formula	symmetry	system	method	remark	result
MoReTe4	No. 187	-	vdW-DF-cx	-	net spin moment 0.0 μB per atom
tetragonal cesium superoxide	No. 139	under 6 GPa	r²SCAN	doubtful: two programs disagree under PBEsol	shortest O–neighbor distance in the first coordination shell 1.335 Å; maximum distance from O to its first-shell neighbors 1.335 Å
LaGaGe	P-6m2	-	r²SCAN	-	average Fermi velocity 4.378 10⁵ m/s
KCuH2O2	No. 5	under 2.5 GPa	PBEsol	doubtful	b-axis length 5.645 Å; shortest H–neighbor distance in the first coordination shell 0.998 Å; maximum distance from H to its first-shell neighbors 0.998 Å